First-principles data

rev-vdW-DF2 gives a (100)-oriented Ge2Si surface (Pmn21, No. 31) (film thickness: 5.9 Å, termination: H) a theoretical bandgap of 1.51 eV.
Experimentally, AgInSe2 (I-42d) has a formation enthalpy of -241.8 kJ/mol. DFT (PBE) predicts that chalcopyrite AgInSe2 (I-42d, No. 122) has an E_f of -0.43 eV/atom.
DFT (r2SCAN) predicts that B substituting for Zn (next to 4 S) in CdZnSSe (R3m) (1 in 8) has a mean dopant–neighbour distance over the 4 closest atoms of 1.965 Å and a relative change in mean atomic volume of 2.604 %.
revPBE gives the (010) surface of Pt2GeSi (P21/m) (3.6 Å film) a N(E) within ~0.2 eV of EF of 0.622 states/eV per atom.
PBE+D3 predicts that a (11-20)-oriented Cd5STe4 surface (R3m, No. 160) (6.9 Å thin film) has a CBM depth below vacuum of 3.87 eV.
SevenNet-l3i5 (machine-learned potential) gives a Sn atom occupying a Mg lattice site (site 3 of 3) in MgZnO2 (Pm, No. 6) (1 out of 6) an energy of substitution of 3.94 eV.
DFT (r2SCAN) gives a (11-20)-oriented Ti2AlN MAX phase surface (6.0 Å thin film) an E_vac − EF of 3.29 eV.
DFT-LDA gives a sheet of HfSSe a CBM depth below vacuum of 5.32 eV.